First-principles data

Formula; System; Method; Remark; Thermodynamic transition level ε(+2/0) relative to the 4H-SiC valence band maximum [eV]
O vacancy near the interface of nitrided SiO2 on 4H-SiC(11-20); 0.6 Å into the amorphous SiO2 from interface 1, at a site bonded to 2 Si; HISS; "one site in one model; the same calculation in HSE06 missed its lab check"; 0.51